gaseous Hf(OMe)4(CO)⁻, doublet, anion of: carbonyltetramethoxohafnium / ωB97X-D3(BJ) / highest Hirshfeld spin population on one methoxo ligand: 0.02 / Hirshfeld spin population on the carbonyl ligand: 0.73